Simulation summary

wurtzite GaN (space group P63mc), Pd on Ga's site, net spin 2 μB at charge +1 and 3 μB at charge 0
functional: r2SCAN meta-GGA
ΔQ in the one-dimensional configuration coordinate diagram (+1/0): 1.14 amu^½ Å
peak atomic displacement for the +1/0 charge-state pair: 0.13 Å

gaseous P(OH)2, name: dihydroxophosphorus
functional: ωB97M-V without VV10//ωB97X-D3(BJ)
permanent electric dipole moment: 2.02 D

sublimation Y2(C5H4Me)4(OiPr)2(s) → Y2(C5H4Me)4(OiPr)2(g), molecular crystal in the P21/c structure, primitive cell of 2 formula units
functional: r²SCAN-D4//rev-vdW-DF2
remark: the same calculation in rev-vdW-DF2 missed its lab check on differences between like compounds
static energy of sublimation ΔE_sub, phonons and molecular vibrations excluded: 152.9 kJ mol⁻¹
heat of sublimation at 298 K (approximated as static energy − 2RT): 148.0 kJ mol⁻¹
dispersion component (D4) of the static energy of sublimation: 95.7 kJ mol⁻¹

amorphous SiOC (9 at.% C, no H, modeled as Si₄₂C₁₀O₆₄), reaction Si-O + NH3 → Si-NH2 + H-O of one molecule with one Si-O bond, attack on Si bonded to 4 O, cleaving one typical 1.61 Å bond to O that bridges 2 Si at 122°
functional: PBE0-D3(BJ) on r²SCAN+rVV10 geometries
remark: not checked against measurements; the glass is a bond-switching model
relative energy ΔE of the reactant complex (free gas + empty glass = 0): -0.44 eV

transition state in the aqueous cleavage of the Si-O bond of Si(CH3)3-OSiH3 (a cluster model of a low-k organosilicate) by HF2⁻ with NH4⁺, 3 further explicit waters, etchant at 1 mol/L, its parts already together, direct path with no adduct; at this point: Si-F forms, Si-O breaks and H transfer
functional: B3LYP-D4/C-PCM
internuclear distance of the scissile Si–O bond to the leaving group: 1.995 Å
magnitude of the imaginary wavenumber: 169 1/cm
forming Si–F bond distance: 1.890 Å
forming bond–leaving group bond angle: 174 deg

single W atom adsorbed on clean AlN(101̄0)
functional: r²SCAN+rVV10
nearest N neighbor distance in the transition-state geometry of the most favorable hop: 1.87 Å
transition-state height above the clean surface's topmost atom, for the lowest-barrier hop: 1.75 Å
net atomic charge from Bader analysis at the saddle of the easiest hop: -0.08 e
absolute Hirshfeld spin moment of the adatom at the saddle point of the easiest hop: 3.43 μB

gas-phase dissociation AlMe2(hfac)⁺ → AlMe2⁺ + hfac, hfac: hexafluoroacetylacetonato
functional: ωB97M-V//ωB97X-D3(BJ)
remark: not checked against measurements
energy change on dissociation at 0 K: 3.24 eV

third transition state in the aqueous cleavage of the Zr-O bond of Zr(OH)3-OSi(OH)3 (a cluster model of a silicate of Zr) by HF2⁻, 3 further explicit waters, etchant at 1 mol/L, a path on which the metal first binds the new group; at this point: 2 H transfers
functional: B3LYP-D4/C-PCM
internuclear distance of the scissile Zr–O bond to the leaving group: 2.268 Å
magnitude of the imaginary wavenumber: 712 1/cm